Relaxed structures from a DFT study of an Al vacancy near the interface of pseudomorphic Al0.25Ga0.75N on GaN(0001)

They can include metastable forms and reference structures, such as a clean host or a free molecule. Learned potentials proposed many of the starting structures, and made any amorphous part.

A periodic cell (Al39Ga280N320, charge +4, net moment 1 μB), relaxed in HSE06:
639
Lattice="12.7344 11.0283 0 -12.7344 11.0283 0 0 0 25.7721" pbc="T T T"
N 0.003 1.843 0.714
N -4.776 4.598 0.711
N -1.589 4.597 0.712
N 1.593 4.596 0.716
N 4.781 4.595 0.712
N -6.366 7.358 0.669
N -3.183 7.359 0.713
N 0.001 7.355 0.669
N 3.185 7.356 0.717
N 6.369 7.353 0.672
N -11.139 10.112 0.715
N -7.959 10.117 0.71
N -4.773 10.116 0.71
N -1.593 10.112 0.715
N 1.594 10.111 0.714
N 4.774 10.11 0.715
N 7.962 10.111 0.716
N 11.142 10.11 0.715
N -9.546 12.869 0.667
N -6.366 12.875 0.709
N -3.186 12.87 0.665
N 0 12.871 0.716
N 3.184 12.869 0.669
N 6.368 12.871 0.712
N 9.552 12.869 0.668
N -4.779 15.623 0.711
N -1.591 15.624 0.716
N 1.591 15.626 0.715
N 4.778 15.626 0.712
N -3.184 18.384 0.716
N 0.001 18.384 0.671
N 3.185 18.388 0.713
Ga -3.184 3.673 1.339
Ga 3.185 3.672 1.344
Ga -4.78 6.438 1.34
Ga -1.587 6.439 1.341
Ga 1.586 6.439 1.345
Ga 4.782 6.439 1.345
Ga -6.366 9.189 1.341
Ga 0.001 9.187 1.342
Ga 6.368 9.189 1.343
Ga -11.137 11.953 1.342
Ga -7.962 11.954 1.345
Ga -4.77 11.955 1.344
Ga -1.597 11.954 1.342
Ga 1.598 11.953 1.342
Ga 4.771 11.954 1.341
Ga 7.964 11.954 1.341
Ga 11.137 11.953 1.341
Ga -3.183 14.701 1.344
Ga 3.185 14.702 1.341
Ga -4.779 17.467 1.345
Ga -1.585 17.467 1.343
Ga 1.589 17.468 1.342
Ga 4.781 17.467 1.34
Ga 0.001 20.216 1.343
Ga -0.001 3.678 1.355
Ga -9.549 9.194 1.354
Ga -3.184 9.194 1.354
Ga 3.184 9.195 1.357
Ga 9.551 9.194 1.356
Ga -6.366 14.708 1.361
Ga 0.002 14.708 1.356
Ga 6.368 14.707 1.352
N -3.185 3.675 3.293
N -0.001 3.677 3.303
N 3.184 3.675 3.298
N -4.778 6.436 3.293
N -1.591 6.436 3.294
N 1.589 6.435 3.297
N 4.777 6.433 3.298
N -9.55 9.193 3.303
N -6.368 9.191 3.296
N -3.186 9.193 3.303
N -0.002 9.19 3.295
N 3.183 9.191 3.304
N 6.366 9.188 3.296
N 9.55 9.19 3.304
N 1.592 11.949 3.296
N 4.772 11.949 3.294
N 7.96 11.948 3.295
N 11.14 11.948 3.295
N -11.14 11.95 3.296
N -7.96 11.951 3.299
N -4.776 11.951 3.298
N -1.597 11.951 3.297
N -6.368 14.705 3.309
N -3.186 14.703 3.299
N -0.002 14.706 3.304
N 3.182 14.703 3.294
N 6.366 14.705 3.301
N -4.778 17.461 3.299
N -1.592 17.463 3.297
N 1.589 17.464 3.296
N 4.776 17.464 3.294
N -0.001 20.217 3.296
Ga -0.003 1.837 3.93
Ga -4.776 4.596 3.928
Ga -1.596 4.596 3.929
Ga 1.59 4.597 3.931
Ga 4.774 4.597 3.937
Ga -6.368 7.352 3.932
Ga -3.186 7.351 3.929
Ga -0.003 7.353 3.934
Ga 3.182 7.353 3.932
Ga 6.367 7.354 3.937
Ga -11.145 10.11 3.93
Ga -7.959 10.111 3.933
Ga -4.777 10.111 3.933
Ga -1.592 10.111 3.93
Ga 1.59 10.111 3.931
Ga 4.776 10.111 3.932
Ga 7.957 10.111 3.932
Ga 11.141 10.11 3.932
Ga -9.552 12.867 3.937
Ga -6.368 12.866 3.939
Ga -3.185 12.867 3.939
Ga -0.001 12.867 3.932
Ga 3.183 12.867 3.933
Ga 6.366 12.866 3.93
Ga 9.549 12.867 3.933
Ga -4.775 15.625 3.938
Ga -1.593 15.625 3.933
Ga 1.592 15.625 3.931
Ga 4.774 15.624 3.929
Ga -3.184 18.38 3.934
Ga -0.001 18.381 3.936
Ga 3.183 18.379 3.93
N -0.005 1.836 5.886
N -4.778 4.594 5.885
N -1.596 4.594 5.886
N 1.588 4.594 5.888
N 4.774 4.594 5.897
N -6.37 7.351 5.888
N -3.187 7.351 5.886
N -0.003 7.352 5.888
N 3.181 7.351 5.889
N 6.365 7.351 5.893
N -11.147 10.107 5.888
N -7.962 10.11 5.894
N -4.778 10.111 5.894
N -1.594 10.109 5.888
N 1.589 10.109 5.888
N 4.774 10.108 5.888
N 7.956 10.107 5.889
N 11.138 10.107 5.889
N -9.553 12.864 5.896
N -6.37 12.865 5.901
N -3.188 12.865 5.898
N -0.003 12.866 5.889
N 3.181 12.865 5.888
N 6.365 12.864 5.886
N 9.547 12.864 5.888
N -4.779 15.622 5.899
N -1.596 15.623 5.892
N 1.589 15.622 5.888
N 4.772 15.622 5.886
N -3.187 18.378 5.892
N -0.005 18.378 5.892
N 3.18 18.378 5.887
Ga -3.188 3.674 6.516
Ga -0.006 3.674 6.515
Ga 3.177 3.677 6.517
Ga -4.778 6.429 6.516
Ga -1.595 6.431 6.516
Ga 1.588 6.433 6.516
Ga 4.772 6.436 6.521
Ga -9.557 9.186 6.515
Ga -6.37 9.185 6.515
Ga -3.184 9.187 6.516
Ga -0.001 9.19 6.517
Ga 3.182 9.191 6.518
Ga 6.365 9.191 6.522
Ga 9.546 9.188 6.522
Ga -11.151 11.943 6.515
Ga -7.962 11.945 6.523
Ga -4.778 11.946 6.526
Ga -1.591 11.945 6.519
Ga 1.59 11.947 6.518
Ga 4.774 11.946 6.518
Ga 7.955 11.945 6.518
Ga 11.137 11.945 6.518
Ga -6.37 14.704 6.527
Ga -3.184 14.705 6.522
Ga -0.002 14.704 6.52
Ga 3.181 14.703 6.517
Ga 6.364 14.702 6.516
Ga -4.778 17.463 6.522
Ga -1.596 17.46 6.524
Ga 1.588 17.459 6.518
Ga 4.772 17.458 6.516
Ga -0.006 20.216 6.519
N -3.19 3.672 8.475
N -0.008 3.671 8.477
N 3.175 3.675 8.48
N -4.779 6.428 8.476
N -1.596 6.429 8.476
N 1.587 6.432 8.476
N 4.772 6.435 8.484
N -9.559 9.184 8.479
N -6.371 9.184 8.479
N -3.185 9.185 8.48
N -0.003 9.189 8.477
N 3.18 9.19 8.48
N 6.364 9.186 8.483
N 9.544 9.184 8.486
N -11.153 11.941 8.476
N -7.962 11.944 8.498
N -4.78 11.946 8.502
N -1.594 11.945 8.482
N 1.588 11.945 8.477
N 4.772 11.943 8.477
N 7.953 11.942 8.477
N 11.135 11.941 8.477
N -6.372 14.7 8.506
N -3.187 14.704 8.487
N -0.006 14.702 8.485
N 3.179 14.701 8.477
N 6.362 14.7 8.477
N -4.78 17.459 8.485
N -1.6 17.457 8.487
N 1.585 17.457 8.479
N 4.77 17.457 8.476
N -0.008 20.214 8.479
Ga -0.013 1.833 9.102
Ga -4.78 4.589 9.104
Ga -1.602 4.591 9.102
Ga 1.578 4.597 9.099
Ga 4.758 4.602 9.097
Ga -6.372 7.34 9.1
Ga -3.187 7.342 9.102
Ga -0.006 7.35 9.101
Ga 3.175 7.354 9.103
Ga 6.366 7.353 9.111
Ga -11.154 10.103 9.103
Ga -7.966 10.092 9.093
Ga -4.778 10.094 9.095
Ga -1.591 10.105 9.104
Ga 1.588 10.109 9.104
Ga 4.773 10.109 9.108
Ga 7.953 10.108 9.111
Ga 11.136 10.105 9.108
Ga -9.57 12.864 9.088
Ga -6.373 12.861 9.11
Ga -3.176 12.868 9.1
Ga 0.002 12.863 9.106
Ga 3.182 12.863 9.103
Ga 6.363 12.861 9.106
Ga 9.543 12.862 9.102
Ga -4.771 15.628 9.104
Ga -1.594 15.623 9.114
Ga 1.591 15.619 9.106
Ga 4.771 15.617 9.104
Ga -3.189 18.377 9.117
Ga -0.005 18.376 9.105
Ga 3.178 18.369 9.103
N -0.015 1.829 11.067
N -4.78 4.59 11.066
N -1.605 4.591 11.065
N 1.577 4.596 11.064
N 4.751 4.602 11.073
N -6.373 7.343 11.063
N -3.189 7.341 11.068
N -0.008 7.349 11.062
N 6.369 7.344 11.079
N 3.172 7.352 11.068
N -11.155 10.102 11.069
N -7.967 10.088 11.067
N -4.779 10.092 11.07
N -1.594 10.107 11.071
N 1.584 10.109 11.068
N 4.775 10.105 11.072
N 7.951 10.104 11.075
N 11.135 10.101 11.073
N -9.576 12.862 11.058
N -6.376 12.858 11.14
N -3.175 12.87 11.076
N 0 12.861 11.071
N 3.182 12.862 11.062
N 6.363 12.858 11.068
N 9.541 12.86 11.062
N -4.773 15.624 11.083
N -1.604 15.618 11.086
N 1.589 15.618 11.07
N 4.769 15.618 11.067
N -3.195 18.367 11.089
N -0.008 18.373 11.068
N 3.176 18.366 11.068
Ga -8.017 11.914 11.632
Ga -4.735 11.917 11.641
Ga -6.381 14.749 11.633
Ga -3.194 3.667 11.696
Ga -0.018 3.671 11.68
Ga 3.154 3.672 11.677
Ga -4.782 6.422 11.695
Ga -1.594 6.425 11.694
Ga 1.579 6.435 11.693
Ga 4.763 6.454 11.689
Ga -9.571 9.168 11.68
Ga -6.373 9.167 11.687
Ga -3.175 9.171 11.681
Ga 0.001 9.183 11.695
Ga 3.178 9.194 11.685
Ga 6.363 9.188 11.705
Ga 9.541 9.186 11.695
Ga -11.17 11.936 11.691
Ga -1.578 11.939 11.697
Ga 1.598 11.946 11.696
Ga 4.772 11.945 11.698
Ga 7.953 11.944 11.7
Ga 11.124 11.941 11.696
Ga -3.186 14.705 11.712
Ga 0.001 14.7 11.687
Ga 3.182 14.696 11.697
Ga 6.362 14.697 11.686
Ga 4.772 17.45 11.696
Ga -4.782 17.459 11.723
Ga -1.594 17.461 11.705
Ga 1.582 17.452 11.697
Ga -0.013 20.207 11.698
N 3.157 3.629 13.648
N -0.016 3.668 13.636
N -9.562 9.18 13.641
N -3.184 9.184 13.643
N 3.179 9.192 13.641
N -0.008 14.701 13.645
N 6.362 14.698 13.639
N -3.193 3.633 13.662
N -4.811 6.445 13.663
N -1.565 6.444 13.662
N 1.555 6.446 13.665
N 4.796 6.456 13.66
N 6.365 9.141 13.676
N -6.372 9.15 13.667
N -0.002 9.152 13.665
N 9.539 9.17 13.653
N -8.018 11.943 13.669
N -11.128 11.954 13.664
N -4.739 11.952 13.681
N -1.622 11.96 13.67
N 1.622 11.963 13.664
N 4.744 11.958 13.665
N 7.982 11.954 13.666
N 11.098 11.952 13.664
N -6.398 14.71 13.662
N -3.21 14.667 13.711
N 3.18 14.665 13.663
N -4.82 17.429 13.727
N -1.571 17.473 13.677
N 1.553 17.472 13.665
N 4.801 17.474 13.664
N -0.009 20.175 13.668
Ga -6.384 12.848 13.811
Ga 4.728 4.606 14.213
Ga -7.972 10.07 14.248
Al -9.587 12.867 14.233
Ga -0.026 1.833 14.262
Ga -4.785 4.584 14.273
Ga -1.608 4.587 14.27
Ga 1.559 4.595 14.262
Al -6.371 7.333 14.26
Ga -3.187 7.334 14.266
Al -0.009 7.349 14.258
Al 6.358 7.348 14.273
Ga 3.167 7.364 14.268
Ga -11.158 10.096 14.267
Ga -4.774 10.074 14.252
Ga -1.587 10.098 14.268
Ga 1.591 10.111 14.272
Ga 4.772 10.108 14.275
Ga 7.954 10.105 14.281
Ga 11.13 10.098 14.275
Al -3.163 12.862 14.253
Ga 0.012 12.866 14.267
Al 3.187 12.864 14.261
Ga 6.364 12.863 14.276
Al 9.538 12.86 14.261
Ga -4.811 15.579 14.312
Ga -1.583 15.626 14.272
Ga 1.594 15.617 14.272
Ga 4.775 15.613 14.274
Ga -3.189 18.37 14.29
Al -0.004 18.374 14.265
Ga 3.177 18.361 14.267
N 4.515 4.739 16.142
N -9.581 12.875 16.147
N -0.027 1.872 16.228
N -4.813 4.574 16.233
N -1.58 4.572 16.231
N 1.519 4.578 16.232
N -0.01 7.35 16.16
N 6.366 7.341 16.182
N -6.368 7.355 16.161
N -3.186 7.365 16.229
N 3.158 7.411 16.236
N -11.113 10.087 16.237
N -7.992 10.066 16.223
N -4.742 10.069 16.227
N -1.623 10.085 16.237
N 1.615 10.101 16.235
N 4.745 10.091 16.238
N 7.988 10.085 16.243
N 11.107 10.08 16.237
N -3.14 12.866 16.162
N 0.022 12.91 16.232
N 3.192 12.868 16.16
N 6.368 12.898 16.236
N 9.541 12.862 16.16
N -1.548 15.612 16.239
N 1.571 15.605 16.233
N 4.809 15.604 16.234
N -0.002 18.376 16.166
N 3.182 18.395 16.23
N -3.2 18.384 16.256
N -4.881 15.504 16.42
Ga -3.199 3.661 16.84
Al -0.04 3.672 16.831
Ga -4.785 6.419 16.841
Ga -1.586 6.421 16.839
Ga 1.567 6.444 16.834
Al -9.589 9.132 16.835
Al -3.145 9.129 16.837
Ga 0.013 9.172 16.841
Al 3.176 9.216 16.834
Ga 6.365 9.206 16.85
Al 9.546 9.19 16.842
Ga -11.226 11.932 16.842
Ga 11.107 11.942 16.84
Ga 1.624 11.956 16.843
Ga 4.774 11.957 16.842
Ga 7.96 11.951 16.844
Al 0.035 14.707 16.841
Ga 3.195 14.695 16.841
Al 6.366 14.699 16.837
Ga 4.784 17.449 16.842
Ga 1.582 17.453 16.844
Ga -0.013 20.201 16.844
Ga 3.095 3.658 16.851
Ga 4.759 6.521 16.851
Ga -6.365 9.151 16.859
Ga -8.321 11.757 16.936
Ga -1.499 11.922 16.85
Ga -3.046 14.653 16.905
Ga -4.8 17.525 16.915
Ga -1.576 17.475 16.858
Ga -4.412 11.757 16.95
N -5.721 14.591 17.035
N -5.903 14.637 18.283
N -0.012 3.671 18.724
N -9.541 9.203 18.721
N -3.175 9.188 18.723
N 3.185 9.21 18.727
N 9.559 9.206 18.732
N 0.027 14.708 18.73
N 6.37 14.707 18.729
N -3.187 3.638 18.796
N 3.175 3.64 18.794
N -1.556 6.45 18.796
N -4.805 6.454 18.796
N 1.562 6.455 18.797
N 4.815 6.478 18.799
N -6.36 9.157 18.8
N 0.006 9.154 18.797
N 6.367 9.16 18.804
N -4.7 11.949 18.794
N -11.1 11.976 18.79
N -7.985 11.989 18.769
N -1.606 11.963 18.796
N 1.633 11.973 18.798
N 4.748 11.971 18.799
N 7.993 11.968 18.799
N 11.113 11.97 18.796
N -3.106 14.666 18.821
N 3.195 14.67 18.797
N -4.788 17.534 18.838
N -1.546 17.491 18.809
N 1.568 17.487 18.799
N 4.812 17.485 18.796
N 0.008 20.19 18.799
Ga -6.335 12.821 19.332
Ga -0.013 1.847 19.417
Ga -4.784 4.588 19.411
Ga -1.605 4.591 19.413
Ga 1.512 4.611 19.422
Al -6.363 7.335 19.413
Ga -3.179 7.345 19.414
Al -0.009 7.358 19.41
Ga 3.142 7.421 19.422
Al 6.378 7.389 19.444
Ga -4.752 10.049 19.444
Ga -11.136 10.106 19.415
Ga -7.958 10.062 19.437
Ga -1.584 10.097 19.419
Ga 1.596 10.122 19.415
Ga 4.773 10.125 19.417
Ga 7.971 10.119 19.416
Ga 11.143 10.118 19.415
Al -9.575 12.88 19.438
Al -3.123 12.875 19.449
Ga 0.027 12.882 19.421
Al 3.195 12.873 19.41
Ga 6.371 12.88 19.411
Al 9.548 12.869 19.409
Ga -1.508 15.645 19.439
Ga 1.613 15.625 19.416
Ga 4.791 15.618 19.411
Ga -4.62 15.721 19.42
Ga -3.14 18.436 19.437
Al 0.019 18.392 19.415
Ga 3.191 18.382 19.415
Ga 4.497 4.774 19.508
N 4.806 4.588 21.349
N -6.363 7.362 21.294
N 0.003 7.355 21.293
N 6.369 7.362 21.312
N -9.545 12.874 21.296
N -6.359 12.94 21.261
N -3.173 12.872 21.305
N 3.187 12.872 21.296
N 9.556 12.871 21.294
N -4.802 15.612 21.325
N 0.009 18.388 21.298
N 0.007 1.88 21.363
N -4.805 4.582 21.363
N -1.557 4.581 21.362
N 1.563 4.58 21.362
N -3.181 7.397 21.362
N 3.185 7.395 21.364
N -11.102 10.099 21.361
N -7.982 10.107 21.362
N -4.74 10.1 21.369
N -1.621 10.095 21.364
N 1.625 10.096 21.364
N 4.745 10.096 21.367
N 7.997 10.095 21.367
N 11.117 10.096 21.366
N 0.005 12.91 21.367
N 6.371 12.909 21.364
N -1.547 15.614 21.376
N 1.567 15.613 21.366
N 4.812 15.612 21.363
N -3.173 18.426 21.378
N 3.192 18.43 21.362
Ga -3.185 3.67 21.978
Al -0.008 3.678 21.983
Ga 3.161 3.659 22.006
Ga -4.78 6.438 21.979
Ga -1.583 6.44 21.979
Ga 1.579 6.448 21.988
Ga 4.789 6.482 22.009
Al -9.55 9.195 21.983
Ga -6.362 9.177 21.991
Al -3.173 9.191 21.986
Ga 0.006 9.184 21.982
Al 3.185 9.206 21.984
Ga 6.372 9.205 21.989
Al 9.557 9.204 21.987
Ga -11.142 11.949 21.986
Ga -1.58 11.95 21.991
Ga -7.959 11.965 21.967
Ga -4.758 11.962 21.969
Ga 1.609 11.958 21.982
Ga 4.772 11.962 21.98
Ga 7.97 11.961 21.979
Ga 11.133 11.957 21.981
Al -6.354 14.718 21.953
Ga -3.163 14.702 21.988
Al 0.016 14.71 21.989
Ga 3.192 14.7 21.98
Al 6.371 14.709 21.977
Ga -4.774 17.488 21.988
Ga -1.569 17.479 21.993
Ga 1.593 17.472 21.981
Ga 4.787 17.468 21.979
Ga 0.003 20.215 21.982
N -6.365 14.71 23.833
N -3.181 3.641 23.927
N 3.188 3.643 23.931
N 0.004 3.681 23.866
N -4.808 6.459 23.927
N -1.556 6.458 23.927
N 1.56 6.457 23.93
N 4.811 6.456 23.935
N -9.545 9.2 23.865
N -6.365 9.158 23.929
N -3.182 9.198 23.867
N 0.001 9.155 23.928
N 3.186 9.193 23.868
N 6.37 9.155 23.933
N 9.554 9.195 23.871
N -11.102 11.973 23.928
N -7.981 11.981 23.907
N -4.747 11.98 23.909
N -1.624 11.972 23.931
N 1.628 11.971 23.929
N 4.743 11.971 23.928
N 7.996 11.971 23.928
N 11.113 11.972 23.928
N -3.184 14.673 23.924
N 0.003 14.709 23.872
N 3.187 14.669 23.928
N 6.37 14.709 23.864
N -4.807 17.482 23.926
N -1.553 17.487 23.935
N 1.563 17.488 23.929
N 4.813 17.488 23.927
N 0.005 20.185 23.929
Ga 0.001 1.848 24.542
Ga -4.779 4.596 24.537
Ga -1.589 4.597 24.539
Ga 1.583 4.599 24.547
Ga 4.786 4.596 24.544
Al -6.365 7.354 24.548
Ga -3.183 7.361 24.54
Al -0.002 7.357 24.549
Ga 3.18 7.366 24.549
Ga -11.135 10.11 24.542
Ga -7.96 10.114 24.538
Ga -4.768 10.113 24.538
Ga -1.593 10.11 24.544
Ga 1.598 10.112 24.541
Ga 4.772 10.114 24.542
Ga 7.967 10.115 24.543
Ga 11.142 10.112 24.542
Al -9.546 12.868 24.548
Ga -6.363 12.882 24.54
Al -3.181 12.872 24.545
Ga 0.006 12.876 24.544
Al 3.187 12.871 24.547
Ga 6.37 12.877 24.538
Al 9.552 12.871 24.546
Ga -4.778 15.626 24.54
Ga -1.58 15.627 24.544
Ga 1.594 15.626 24.541
Ga 4.784 15.624 24.538
Ga -3.177 18.393 24.544
Ga 3.189 18.391 24.54
Al 6.373 7.361 24.554
Al 0.007 18.387 24.551
